Calculated properties

crystal & space group & system & theory & remark & formation enthalpy [eV] \\
\hline
monoclinic Nb$_2$W$_2$S$_5$Se$_3$ & Cm & neutral vacant Se site ($\mathrm{Vac_{Se}}$) (site 3 of 3), 24 atoms per supercell, pure elements as reference & HSE06 hybrid DFT & doubtful: it includes the strain energy of another functional's geometry & 3.42 \\
hexagonal Pd$_6$Cu$_2$Ge & P$\bar{6}$2m & neutral vacant Pd site ($\mathrm{Vac_{Pd}}$) (12-fold site), 27 atoms per supercell, pure elements as reference & r2SCAN+D3(BJ) & doubtful: it includes the strain energy of another functional's geometry & 1.60 \\
La2Ir5B4 & Fmmm & neutral Ir vacancy (site 1 of 3), 33-atom cell, from the pure elements & optB86b-vdW & doubtful: it includes the strain energy of another functional's geometry & 3.62 \\
monoclinic Na$_2$LaSbTe$_4$ & P2/m & neutral La on the Sb site ($\mathrm{La_{Sb}}$), 32 atoms per supercell, pure elements as reference & HSE06 hybrid DFT & doubtful: it includes the strain energy of another functional's geometry & -4.62 \\
La2YLuO6 & R3 & neutral Lu interstitial, 30-atom cell, from the pure elements & PET-OMat-S (machine-learned potential) & doubtful: the cell, or its vacuum, may be too small for this result & 2.89 \\
rhombohedral K$_2$PbCr$_2$O$_8$ & R$\bar{3}$m & neutral vacant O site ($\mathrm{Vac_{O}}$) (site 2 of 2), 26 atoms per supercell, pure elements as reference & DFT-LDA & doubtful: it includes the strain energy of another functional's geometry & 3.31 \\
BaCrSeO6 & C2 & neutral Ba interstitial, 27-atom cell, from the pure elements & r2SCAN meta-GGA & - & -2.39 \\
trigonal Ga$_7$AlTeSe$_7$ & P3m1 & neutral Te on the Se site ($\mathrm{Te_{Se}}$) (site 7 of 7), 48 atoms per supercell, pure elements as reference & PET-OMat-S+D3(BJ) (machine-learned potential) & - & 0.55 \\
MgZr6Bi2 & P31m & neutral Bi vacancy, 27-atom cell, from the pure elements & DFT-LDA & doubtful: it includes the strain energy of another functional's geometry & 3.94 \\
Nb5W & Cmmm & neutral W-on-Nb antisite (next to 8 Nb), 24-atom cell, Nb-rich & r2SCAN meta-GGA & - & 0.04 \\
monoclinic CsPd$_2$F$_5$ & C2/c & neutral vacant F site ($\mathrm{Vac_{F}}$) (site 1 of 2), 32 atoms per supercell, pure elements as reference & rev-vdW-DF2 & doubtful: it includes the strain energy of another functional's geometry & 2.52 \\
monoclinic Cs$_2$AsTe$_3$ & P2$_1$/c & neutral native Cs interstitial ($\mathrm{Cs_{i}}$), 24 atoms per supercell, pure elements as reference & r2SCAN meta-GGA & - & -0.34 \\